DFT results

HSE06 run on Pt3HgIn2 (P4/mmm) finished: calculated energy gap = 0.00 eV
r2SCAN+D3(BJ) run on perfluoronaphthalene (C10F8), 0.5 GPa (remark: without LO-TO splitting) finished: highest phonon wavenumber at q = 0 (without LO–TO splitting) = 1689 cm^-1
HSE06 run on UIr2Si2 (I4/mmm, tetragonal) finished: net magnetic moment μ = 0.00 μ_B/atom
HSE06 run on Zn3S2Se (P-4m2) finished: ΔHf = -0.91 eV per atom
PBEsol run on Bi12ZrO20 (I23) finished: directionally averaged hole effective mass (harmonic mean) = 0.887 m₀
PET-OMat-S (machine-learned potential) run on Hg2Cd3S4Te (R3m, rhombohedral) finished: ΔHf = -0.42 eV per atom
MS2 run on CsCl-type IrAl finished: mean atomic volume = 13.4 Å³ per atom
LDA run on C2H6N4Se2 (P21/c) finished: directionally averaged hole effective mass (harmonic mean) = 1.329 m₀
HSE06 run on YTi3N4 (P63/mmc, hexagonal) finished: ΔHf = -1.74 eV per atom
r2SCAN+rVV10 run on Mo4Co2NiRu (Pmm2, orthorhombic) finished: electronic density of states near the Fermi level (within about 0.4 eV) = 0.969 states/eV per atom
PBEsol run on Mg3STe2 (P3m1, trigonal) finished: K0 = 41 GPa
r2SCAN run on InGa3PBi3 (Pmm2, orthorhombic) finished: mean atomic volume = 30.1 Å³ per atom